## Sr2HfRuO6 (space group I4/m)
DFT (PBE) results
density of states within about 0.2 eV of the Fermi level: 0.266 states/eV per atom
spin polarisation near the Fermi level: -98.62 %
largest spin moment on one atom: 1.067 μB

## C15 yttrium dialuminide, +0.5% (001) biaxial strain
PW91 results
density of states within about 0.2 eV of the Fermi level: 0.589 states/eV per atom
energy relative to the unstrained cell: 0.570 meV/atom
mean in-plane stress, positive in tension: 0.934 GPa

## PtNi3Ti2Si2 (space group Pm, monoclinic), +2.4% [001] uniaxial strain, lateral dimensions fixed
rSCAN results
density of states within about 0.2 eV of the Fermi level: 0.437 states/eV per atom

## L12 AlCo3
DFT (PBEsol) results
density of states within about 0.2 eV of the Fermi level: 1.612 states/eV per atom
mean Fermi velocity: 1.520 10⁵ m/s
spin polarisation near the Fermi level: -83.36 %
largest spin moment on one atom: 1.320 μB

## In4PAsSb2 (space group R3m, rhombohedral)
PBE+D3(BJ) results
remark: doubtful
density of states within about 0.2 eV of the Fermi level: 0.052 states/eV per atom

## TaMo7 (space group P2/m, monoclinic)
DFT (PBE) results
density of states within about 0.2 eV of the Fermi level: 0.570 states/eV per atom

## simple cubic germanium
DFT (PBEsol) results
density of states within about 0.2 eV of the Fermi level: 0.465 states/eV per atom
mean Fermi velocity: 14.26 10⁵ m/s
shear modulus (Hill average): 24.02 GPa
Young's modulus (Hill average): 65.39 GPa
elastic constant C11: 176.4 GPa
elastic constant C12: 29.60 GPa
measured: Ge (Fd-3m): shear modulus = 54.6 GPa, Young's modulus = 133 GPa (polycrystal, 298 K)

## L21 LaAg2In, +2.25% (110) biaxial strain
DFT (PBE) results
density of states within about 0.2 eV of the Fermi level: 0.426 states/eV per atom
mean Fermi velocity: 5.763 10⁵ m/s
energy relative to the unstrained cell: 6.013 meV/atom
mean in-plane stress, positive in tension: 1.702 GPa

## MgLaGa (space group P-62m, hexagonal)
DFT (PBEsol) results
remark: doubtful
density of states within about 0.2 eV of the Fermi level: 0.357 states/eV per atom

## bcc iron
revPBE results
density of states within about 0.2 eV of the Fermi level: 0.981 states/eV per atom
mean Fermi velocity: 3.825 10⁵ m/s
spin polarisation near the Fermi level: 41.82 %
shear modulus (Hill average): 71.90 GPa
Young's modulus (Hill average): 189.5 GPa
elastic constant C11: 252.4 GPa
measured: shear modulus = 82 GPa (α, 293 K), Young's modulus = 210 GPa (99% Fe), C11 = 237 GPa (bcc, 250 K)

## Ti4MoN5 (space group C2/m, monoclinic), (001)-plane biaxial strain: -3%, cell clamped out of plane
DFT (PBE) results
density of states within about 0.2 eV of the Fermi level: 0.358 states/eV per atom

## fluorite-type cobalt disilicide (space group Fm-3m, cubic)
DFT-LDA results
density of states within about 0.2 eV of the Fermi level: 0.330 states/eV per atom
mean Fermi velocity: 7.758 10⁵ m/s
shear modulus (Hill average): 76.37 GPa
Young's modulus (Hill average): 203.5 GPa
elastic constant C11: 273.9 GPa
elastic constant C12: 166.6 GPa
measured: Young's modulus = 160 GPa, C11 = 225 GPa (single crystal, 298 K, ultrasonic), C12 = 138 GPa (single crystal, 298 K, ultrasonic)